Simulation summary

1. In$_{2}$GaBAs$_{4}$ (I-42m, No. 121): PBEsol volume per atom 22.5 Å³/atom
2. Sr2Au2Bi (Immm): MACE-MPA-0 (machine-learned potential) (remark: doubtful: it relaxed to a cell whose proportions differ from the given one's by over 8%) lowest ω$_{opt}$(Γ) (< 0 if imaginary) 44.51 1/cm
3. copper zinc silicon sulfide (Cu$_{2}$ZnSiS$_{4}$) (Pc, No. 7), -0.5% strain applied along the [100] axis: r2SCAN directional harmonic mean hole mass ⟨1/m$_{h}$*⟩⁻¹ 0.851 m_0, strain energy E$_{s}$ 0.195 meV per atom, σ (uniaxial, tension positive) -0.802 GPa
4. hcp gadolinium: HSE03 net spin moment 7.82 Bohr magnetons per atom [experimental value: saturation moment per atom 7.5 μB (printed per Gd atom)]
5. Al$_{3}$N$_{2}$P (Cmc2$_{1}$, No. 36): PET-OMAD-S (machine-learned potential) G$_{H}$ 90.72 GPa, Hill-averaged Young's modulus 226.1 GPa, ν$_{H}$ 0.246, Vickers hardness H$_{V}$ from an empirical formula 13.70 GPa, v$_{L}$ (polycrystal) 9.509 km s⁻¹, S-wave velocity of the polycrystalline material 5.519 km s⁻¹
6. Nb$_{6}$GaGe (Pm-3, No. 200): HSE06 calculated energy gap 0.00 eV
7. α-tungsten monoboride, +4.5% strain applied along the [100] axis: r2SCAN+rVV10 calculated energy gap 0.00 eV [experimental value: unstrained WB (I41/amd): band gap 0 eV (a metal, no gap)]
8. Al2SSeTe (P1), 52% unlike-species pairs, P1 ordering: r2SCAN median optical transition energy 5.851 eV, total energy with respect to the Cm-ordered phase -12.09 meV per atom
9. Ta2W2Co (I4/mmm): r2SCAN (remark: not the ground state) ΔE$_{f}$ -0.10 eV/atom
10. BiAs$_{2}$InSe$_{2}$Te$_{4}$ (Pm, No. 6), (001) biaxial strain, ε = -1.5%: rev-vdW-DF2 strain energy E$_{s}$ 2.889 meV per atom, mean biaxial stress (tension positive) -1.078 GPa
11. magnesium orthogermanate (Mg$_{2}$GeO$_{4}$) (C2/m, No. 12): CAM-B3LYP calculated minimum direct energy gap 8.389 eV, median optical transition energy 16.32 eV [experimental value: Mg2GeO4 (spinel, Fd-3m): optical gap 5.1 eV (film, spectroscopic ellipsometry)]
12. ThCuNO (P4/nmm, No. 129): r2SCAN crystal density 10.45 g/cc, average nearest-neighbour interatomic distance 2.301 angstrom, length of lattice vector a 3.626 angstrom, length of lattice vector c 7.868 angstrom, average distance from the N site to its 4 nearest neighbors 2.266 angstrom
13. AuAgSn$_{4}$ (Fd-3m, No. 227): BEEF-vdW (remark: doubtful: it includes the strain energy of another functional's geometry) ΔE$_{f}$ 0.03 eV/atom
14. Sr$_{2}$TiPtO$_{6}$ (I4/m, No. 87): HSE06 calculated energy gap 2.61 eV
15. Mg4MnSe4Te (I-4): HSE06 calculated energy gap 3.04 eV
16. ZrCuAl (P-62m, No. 189): PBEsol (remark: without LO-TO splitting) highest optical phonon frequency at Γ 342 1/cm
17. HfV$_{6}$P$_{4}$ (P-6m2, No. 187), using the HfCr$_{6}$P$_{4}$ cell parameters: PBEsol DOS within ~0.4 eV of E$_{F}$ 0.783 states/eV per atom, G$_{H}$ 96.13 GPa, Hill-averaged Young's modulus 260.3 GPa, elastic stiffness coefficient c$_{11}$ 421.4 GPa, elastic stiffness coefficient c$_{12}$ 273.1 GPa, elastic stiffness coefficient c$_{13}$ 227.7 GPa
18. UFe2Si2 (I4/mmm), +2.25% biaxial strain in the (001) plane: TM (remark: doubtful) volume per atom 14.5 Å³/atom
19. Sr$_{2}$SnP$_{2}$ (Immm, No. 71): PBEsol volume per atom 24.7 Å³/atom
20. MoSTe (P3m1, No. 156), using the TiSTe cell parameters: r2SCAN+rVV10 (remark: doubtful) DOS within ~0.2 eV of E$_{F}$ 0.307 states/eV per atom
21. Ti$_{5}$Nb (Amm2, No. 38): vdW-DF2 (remark: doubtful: it includes the strain energy of another functional's geometry) ΔE$_{f}$ 0.06 eV/atom
22. Ti$_{2}$Si$_{2}$O$_{7}$ (C2/m, No. 12), +2.25% strain applied along the [010] axis: MS-B86bl DOS within ~0.4 eV of E$_{F}$ 0.352 states/eV per atom, degree of spin polarisation around E$_{F}$ 99.93 %, maximum atom-resolved spin moment 0.912 μB
23. Al2Ga2N3As (P3m1), -2.4% uniaxial strain along [0001]: PET-OMat-S (machine-learned potential) volume per atom 13.5 Å³/atom
24. C$_{23}$H$_{11}$F$_{5}$O$_{2}$S$_{2}$ (P-1, No. 2), at 0.5 gigapascals: HSE06+D3(BJ) (remark: doubtful: the cell isn't fully relaxed) calculated minimum direct energy gap 2.403 eV
25. Al3B4N5As2 (Imm2): r2SCAN DOS within ~0.4 eV of E$_{F}$ 0.109 states/eV per atom
26. BeLi$_{2}$SiTe$_{4}$ (I-42m, No. 121): PBEsol electron effective mass 0.28 m_0
27. YbMnSb$_{2}$ (P4/nmm, No. 129), ferromagnetic alignment: r2SCAN (remark: 4f moments left out) net spin moment 1.04 Bohr magnetons per atom
28. Cd$_{4}$HgO$_{5}$ (I4/m, No. 87): PBEsol (remark: doubtful) extinction coefficient k at 589 nm 0.731
29. Pb$_{2}$ZnGe$_{2}$O$_{7}$ (P-42$_{1}$m, No. 113), at 9 gigapascals: HSE06 onset of the high-absorption region (α ≥ 10/μm) 4.855 eV, spectral reflectance at 589 nm 11.83 %, index of refraction at 589 nm 2.049, extinction coefficient k at 589 nm 0.000, index of refraction at 193 nm 2.378, extinction coefficient k at 193 nm 0.677
30. Nb2BiS6 (C2/m): PBEsol+DMFT maximum dynamically screened moment of a d shell in the paramagnetic state 0.052 μB, largest equal-time local magnetic moment of any d shell 1.652 μB, mass enhancement m*/m 1.077
31. Co$_{5}$Si (Cmmm, No. 65), using the Co$_{5}$Ge cell parameters: PBEsol+DMFT maximum dynamically screened moment of a d shell in the paramagnetic state 0.561 μB, largest equal-time local magnetic moment of any d shell 1.540 μB, mass enhancement m*/m 1.891
32. Ag$_{2}$HgSiSeTe$_{3}$ (Cm, No. 8), Cm chemical order, 50% hetero-pairs: LDA (remark: doubtful: it includes the strain energy of another functional's geometry) ΔE$_{f}$ 0.01 eV/atom